DFT results

When trigonal In2Sn2Te5 [#164] is calculated with r2SCAN meta-GGA, the width of the hyperbolic range of photon energy is 0.00 eV, the chroma C* is 4, the lightness L* is 76, the redness a* is -1, the yellowness b* is -4 and the least plasma energy over polarisations is 1.26 eV.
Experimentally, Rb2TeCl6 (Fm-3m) has a formation enthalpy of -1237 kJ/mol (single crystal, 298 K). When vacancy-ordered double perovskite Rb2TeCl6 [Fm-3m] is calculated with rev-vdW-DF2, the energy of formation is -1.5 eV/atom.
When tetragonal CaCl2F8 [#124] is calculated with PBE0, the calculated band gap is 6.4 eV.
When hexagonal Sr2CuZn2P3 [#194] is calculated with r2SCAN meta-GGA, the hole mass in the heaviest direction is 3.95 mₑ, the holes' distance to the next band at their edge is 0.00 eV and the complexity factor of the electrons is 3.2.
When hexagonal ZrRuAs [#189] is calculated with GGA-PBEsol, the net moment is 0.0 μB/atom.
When rhombohedral Nb4C2PF2 [#160] is calculated with r2SCAN+rVV10, from the Fermi surface, the mean plasma frequency is 4.42 eV.
We ran r2SCAN meta-GGA on hexagonal ScAl3B8 [#191] and found that its net moment is 0.0 μB/atom.
When tetragonal LiSrN [#129] is calculated with r2SCAN+rVV10, the energy above competing phases is 87 meV/atom.